{"compound": "MgZnGa (0 1 0) surface", "space_group": "C2/m", "system": "t_film = 8.5 Å", "method": "r2SCAN", "γ_surf [J/m²]": 0.90}
{"compound": "In2GaP2As (0 1 0) surface", "space_group": "Cm", "system": "t_film = 4.1 Å", "method": "SCAN+rVV10", "remark": "doubtful: it includes the strain energy of another functional's geometry", "γ_surf [J/m²]": 0.63}